NiGa7(BF4)8 (space group P1) by HSE06 => calculated electronic band gap 2.71 eV
Lu15GaO16Se8 (space group Cm) by r²SCANh => total magnetic moment per atom 0.00 Bohr magnetons per atom
Y4Mg3Sn (space group R-3m) by r²SCAN+rVV10 => atomic volume 26.7 Å³ per atom
Cu8Ge3 (space group P21/m) by r²SCAN+rVV10 => ΔE_f 0.03 eV/atom
scheelite-type HfSiO4 (space group I41/a) by r²SCAN => B_0 257 GPa
Sr2ZnS3 (space group Pnma) by r²SCAN+rVV10 => atomic volume 23.3 Å³ per atom
LiNi4Ge2 (space group P42/mnm) by r²SCAN => ΔE_f -0.28 eV/atom
La3NiZn3 (space group Cmcm) by r²SCAN (remark: the magnetic order is undecided) => maximum magnetic moment on an individual atom 0.07 μB, saturation magnetization 0.02 T, magnitude of the spin polarisation P at the Fermi energy 7 %
Ti4CuN2 (space group R-3m), (10-17) facet by r²SCAN => E_vac − E_F 3.71 eV
TiPt2Cu (space group I4/mmm), (112) facet by r²SCAN => specific surface energy 1.99 J/m2
Ti6O (space group P-31c) by r²SCAN => calculated density 4.73 g/cm³, signed distance to the hull of all other phases (positive above) -13 meV/atom, cohesive energy per atom 5.31 eV/atom, electronic DOS g(E_F) 0.53 per eV per atom
Y2CoSi2 (space group C2/m) by r²SCAN (remark: the magnetic order is undecided) => maximum magnetic moment on an individual atom 0.93 μB, saturation magnetization 0.16 T, magnitude of the spin polarisation P at the Fermi energy 28 %, energy of the lowest non-ferromagnetic order relative to the ferromagnetic state 2 meV per magnetic atom
Fe4CoSi (space group P4/mmm) by r²SCAN => B_0 198 GPa
Ag24NiSb7O32 (space group C2) by r²SCAN (remark: the magnetic order is undecided) => maximum magnetic moment on an individual atom 0.17 μB, saturation magnetization 0.01 T, energy of the lowest non-ferromagnetic order relative to the ferromagnetic state 0.0 meV per magnetic atom
AgP3Se6 (space group C2) by r²SCAN+D4 => total magnetic moment per atom 0.00 Bohr magnetons per atom
TiTe3 (space group P21/m), (100) facet by r²SCAN+D4 => E_vac − E_F 4.54 eV
Sr2PoTe (space group P4/nmm) by r²SCAN => total magnetic moment per atom 0.00 Bohr magnetons per atom
Ti2Si (space group P63/mmc) by r²SCAN (remark: the magnetic order is undecided) => maximum magnetic moment on an individual atom 0.27 μB, saturation magnetization 0.00 T, magnitude of the spin polarisation P at the Fermi energy 0.00 %, energy of the lowest non-ferromagnetic order relative to the ferromagnetic state -2 meV per magnetic atom
Si64C (space group Cmm2) by r²SCAN => ΔE_f 0.06 eV/atom
ZnBeC8O8N12H20Cl4 (space group P-1) by HSE06+D3 => total magnetic moment per atom 0.00 Bohr magnetons per atom
AgAuO2 (space group P21/c) by DD-RSH-CAM with spin-orbit coupling => calculated electronic band gap 2.33 eV
Ba9Ca17PdO27 (space group Cm), spin-paired calculation by r²SCAN0 => atomic volume 15.8 Å³ per atom
KMgSb (space group P4/nmm) by r²SCAN+rVV10 => calculated density 3.27 g/cm³, signed distance to the hull of all other phases (positive above) -127 meV/atom, cohesive energy per atom 2.58 eV/atom
Ti2TcIr (space group Fm-3m) by r²SCAN+rVV10 => total magnetic moment per atom 0.00 Bohr magnetons per atom